MgSO₄·H₂O (C2/c, #15), lithium incorporated on the magnesium sublattice (Li(Mg)) | r2SCAN with HSE06 band edges (remark: further charges may be stable) | unpaired electron count at charge 0: 1 | unpaired electron count at charge -1: 0.00
GaAl₄P₅ (Imm2, #44), oxygen incorporated on the phosphorus sublattice (O(P)), site 4d at 0 0.1 0.75 | r2SCAN with HSE06 band edges | unpaired electron count at charge +1: 0.00 | unpaired electron count at charge 0: 1 | unpaired electron count at charge -1: 0.00
normal spinel Mg₂TiO₄, native titanium interstitial (Tiᵢ) | r2SCAN with HSE06 band edges (remark: further charges may be stable) | unpaired electron count at charge +4: 0.00 | unpaired electron count at charge +3: 1 | unpaired electron count at charge +2: 0.00 | unpaired electron count at charge +1: 1 | unpaired electron count at charge -1: 1
K2NiF4-type Ca2SiO4 (I4/mmm), Al on Si's site | r2SCAN with HSE06 band edges (remark: further charges may be stable) | unpaired electron count at charge 0: 1 | unpaired electron count at charge -1: 0.00